DFT results

crystal  symmetry  case  functional  remark  relaxation energy in charge state +2, from the equilibrium geometry of charge state +1 [eV]  Huang–Rhys factor in charge state +2, starting from the geometry of charge state +1  effective mode energy in charge state +2, one-dimensional +2/+1 configuration coordinate [meV]  relaxation energy in charge state +1, from the equilibrium geometry of charge state +2 [eV]  Huang–Rhys factor in charge state +1, starting from the geometry of charge state +2  effective mode energy in charge state +1, one-dimensional +2/+1 configuration coordinate [meV]
monoclinic hafnia  P21/c, no. 14  interstitial Ti atom (Ti(i)), net spin 0 μB at charge +2 and 1 μB at charge +1  DD-r2SCAN  the spin is unsure; a lower electronic state was found; such values missed their lab check  0.89  19  38  0.88  19  37